First-principles data

| Compound | System | Functional | Remark | Al 2p3/2 core-level binding energy (CLBE, from the surface's pre-adsorption vacuum level, aligned to one measured peak) [eV] |
|---|---|---|---|---|
| bare, unpassivated (0001) surface of the α polymorph of Al2O3 | surface Al atom (bonded to 3 O and H; 0.2 Å above the adsorbate-free surface's top heavy atom) beside reacted SiHMe3 (split into C2H7Si (on Al and O) and CH3 (on Al)), θ = 0.73 nm⁻² | HSE06 ΔSCF on r²SCAN+rVV10 geometries | its lab check passed, but had no case like this; its calibration, in a metal, may not carry over; other products may be lower | 78.70 |